Simulation summary

We ran mBEEF on substitutional Ti on the Cr site in a sheet of CrI3 (1 out of 8) and found that its net magnetic moment of the simulation cell (spin only) is 22 μB and its maximum spin magnetic moment on a single atom is 3.261 μB. We ran SevenNet-0 (machine-learned potential) on a (100)-oriented surface of Nb2Rh (I4/mcm, tetragonal) (6.2 Å thick film) and found that its specific surface energy is 2.10 J m-2. We ran SG4 on the (100) surface of Li2SrAsH (Cmcm) (8.4 Å film) and found that its specific surface energy is 0.73 J m-2. We ran DFT-HSE06 on a (100) film of MgYAl4 (about 9 Å thick ({11-20} on the underlying hexagonal axes)) and found that its computed VBM–CBM gap is 0.00 eV. We ran DFT-r2SCAN on substitutional Al on the Zn site (4-fold site) in Zn3Ga2Si3N8 (Cmm2, orthorhombic) (1 out of 6) and found that its unit-cell edge length a is 6.189 Å, its unit-cell parameter b is 6.210 Å, its lattice parameter c is 8.861 Å, its mean dopant-site bond length (CN = 4) is 1.891 Å and its relative variation of the volume per atom is -0.725 %. We ran optPBE-vdW on substitutional Nb on the Cr site in V7Cr (I4/mmm, tetragonal) (1 out of 4) and found that its electronic density of states near the Fermi level (within about 0.4 eV) is 1.565 states/eV per atom. When Ag2Al (P4/nmm) is calculated with AM05, the computed VBM–CBM gap is 0.00 eV. When neutral interstitial Ga in La2Pt3NiGa4 (P-4m2, tetragonal) (supercell of 30 atoms) is calculated with DFT-r2SCAN, the electronic density of states near the Fermi level (within about 0.4 eV) is 0.562 states/eV per atom. We ran HISS on a (11-20)-oriented surface of Zr2Ni3Sn2 (R3m, rhombohedral) (4.3 Å thick film) and found that its work function is 4.04 eV. When a neutral N vacancy in LaNi2GeN (C2/c) (30-atom cell, from the pure elements) is calculated with DFT-PBEsol, the defect formation energy is 1.48 eV. When the (110) surface of Au4Ag7Sb (C2/m) (11.2 Å film) is calculated with MS1, the electronic density of states near the Fermi level (within about 0.2 eV) is 0.271 states/eV per atom. We ran optB88-vdW on Rb2GeClBr3 (Immm) and found that its electron effective mass is 0.18 m0. We ran DFT-r2SCAN on a neutral Ge antisite on the Sn site (site 5 of 5) in Sn5Ge9 (Cm, monoclinic) (supercell of 42 atoms) and found that its electronic density of states near the Fermi level (within about 0.4 eV) is 0.051 states/eV per atom. When Bi substituting for Co in CoSn2 (I4/mcm) (1 in 8) is calculated with DFT-HSE06, the substitution energy is 2.91 eV. When Sr2AlBiO6 (P21/c, monoclinic) is calculated with DFT-HSE06, the computed largest energy gap near the Fermi level is 2.780 eV and the computed electronic gap between occupied and empty levels is 2.569 eV. When a (110)-oriented surface of Co3Al (Fm-3m, cubic) (5.9 Å thick film) is calculated with DFT-PBEsol, the net spin moment is 1.02 Bohr magnetons per atom. We ran PET-OMat-S (machine-learned potential) on the (001) surface of Pd4As (P-421c) (5.7 Å film) and found that its specific surface energy is 1.30 J m-2. When a (10-10)-oriented surface of Zr6GaBi2 (P-62m, hexagonal) (6.6 Å thick film) is calculated with PET-OMat-S (machine-learned potential), the specific surface energy is 1.18 J m-2. We ran r2SCAN+SOC on substitutional Cl on the F site (site 1 of 2) in WHg2TlF6 (Immm, orthorhombic) (1 out of 18) and found that its electronic density of states near the Fermi level (within about 0.4 eV) is 0.576 states/eV per atom. We ran PET-OMat-S (machine-learned potential) on Ti5Ru4Ga (P4/mmm, tetragonal) and found that its lowest q = 0 optical phonon frequency ν_opt (minus sign if imaginary) is 70.48 cm⁻¹. We ran BEEF-vdW on SrH2S2 (P-3m1, trigonal) and found that its volume per atom is 24.2 Å3/atom. When B4P2AsSb (R3m, rhombohedral) is calculated with PET-OMat-S (machine-learned potential) (remark: without LO-TO splitting), the ω_max(Γ) is 777 cm⁻¹. We ran DFT-r2SCAN on a neutral Zn vacancy (site 2 of 2) in Zn3GeSb4 (I-42m, tetragonal) (supercell of 32 atoms) and found that its mean outward relaxation of the nearest neighbours around the defect is -0.540 Å and its max. displacement of host atoms is 0.581 Å. When Pb substituting for Tl in Tl2CuNiF6 (P4/mmm) (1 in 6) is calculated with DFT-HSE06 (remark: not the ground state), the electronic density of states near the Fermi level (within about 0.4 eV) is 0.051 states/eV per atom, the spin polarization near the Fermi level is -100 %, the net magnetic moment of the simulation cell (spin only) is 8 μB and the maximum spin magnetic moment on a single atom is 1.806 μB. We ran DFT-PBEsol on AlGaSi2O6 (P31m) (remark: doubtful) and found that its electron effective mass is 0.41 m0. When a two-dimensional (2D) nanosheet of InGa3Te2Se2 (Cm, monoclinic) (layer number N = 1) is calculated with HSE06+D3 (remark: doubtful), the IP is 5.75 eV. When CaY2O4 (Cmcm, orthorhombic) is calculated with DFT (LDA) (remark: doubtful: it includes the strain energy of another functional's geometry), the E_form is -3.70 eV/atom. We ran r2SCAN+SOC on a neutral Cu antisite on the Ag site in IrAgCu6 (P4/mmm, tetragonal) (supercell size: 32 atoms, reference: pure elements) (remark: doubtful: it includes the strain energy of another functional's geometry) and found that its defect formation energy is -0.21 eV. We ran r2SCAN+D3(BJ) on HfZrS3Se (C2/m, monoclinic) (remark: doubtful) and found that its electron effective mass is 0.59 m0. We ran DFT-PBEsol on Pd3Ag2Sn (P2/m, monoclinic) and found that its elastic-constant Debye temperature TD is 237.0 K. We ran HISS on a (100)-oriented surface of Pt5Al (C2/m, monoclinic) (22.9 Å thick film) and found that its computed VBM–CBM gap is 0.00 eV. When TaNb14Ir (Cmmm, orthorhombic) is calculated with DFT-r2SCAN, the unit-cell edge length a is 6.559 Å, the unit-cell parameter b is 9.332 Å and the lattice parameter c is 9.248 Å.